{"compound": "ordered MoSe0.5S1.5", "system": "two-dimensional crystal", "method": "SCAN", "ionization potential [eV]": 6.0}
{"compound": "Cd2Zn2Se3Te", "space_group": "Cm", "system": "(010)-oriented surface, 4.2-Å-thick slab", "method": "PBE+D3", "ionization potential [eV]": 5.8}
{"compound": "InGa2Se3", "system": "two-dimensional crystal", "method": "DFT (PBE)", "ionization potential [eV]": 5.6}
{"compound": "ScN", "system": "(001) slab, ≈11 Å thick, Sc → In substitution at the outermost Sc sites", "method": "DFT (PBEsol)", "ionization potential [eV]": 4.0}
{"compound": "ordered Cd0.5Zn0.5Se", "space_group": "P3m1", "system": "(11-20)-oriented surface, 8.2-Å-thick slab", "method": "HSE06@PBE", "ionization potential [eV]": 6.4}
{"compound": "Mg2CdZnO4", "space_group": "P3m1", "system": "(11-20)-oriented surface, 6.6-Å-thick slab", "method": "PBE0@PBE", "ionization potential [eV]": 7.3}
{"compound": "hexagonal GaP", "system": "(11-20)-oriented surface, 9.6-Å-thick slab", "measured": "GaP (F-43m): ionisation energy 6 eV (approximate)", "method": "DFT-LDA", "ionization potential [eV]": 5.7}
{"compound": "In2SSe2", "system": "two-dimensional crystal", "method": "DFT (PBEsol)", "remark": "doubtful", "ionization potential [eV]": 6.2}
{"compound": "Sn2CGe", "space_group": "R3m", "system": "(11-20)-oriented surface, 7.8-Å-thick slab", "method": "PBE+D3(BJ)", "ionization potential [eV]": 4.2}
{"compound": "CaMgC4", "space_group": "Cm", "system": "(010)-oriented surface, 3.7-Å-thick slab", "method": "PBEsol+D3", "ionization potential [eV]": 6.7}
{"compound": "ε-InSe", "space_group": "P-6m2", "system": "sheet, 2 layers", "method": "HSE06@PBE", "ionization potential [eV]": 6.0}
{"compound": "ordered InP0.5Sb0.5", "space_group": "R3m", "system": "(11-20)-oriented surface, 4.4-Å-thick slab", "method": "DFT (PBE)", "ionization potential [eV]": 5.1}
{"compound": "lonsdaleite Si", "system": "(11-20)-oriented surface, H-capped slab of thickness 3.8 Å", "method": "HSE06@PBE", "ionization potential [eV]": 6.1}
{"compound": "GaAl2Sb2As", "space_group": "Imm2", "system": "(100)-oriented surface, 6.4-Å-thick slab", "method": "PBE+D3", "ionization potential [eV]": 4.9}
{"compound": "Al2NP", "space_group": "P-4m2", "system": "(100)-oriented surface, 8.9-Å-thick slab", "method": "PBEsol+D3", "ionization potential [eV]": 4.6}
{"compound": "ordered Cd0.4Zn0.6S", "space_group": "R3m", "system": "(11-20)-oriented surface, 4.0-Å-thick slab", "method": "DFT (PBE)", "ionization potential [eV]": 6.1}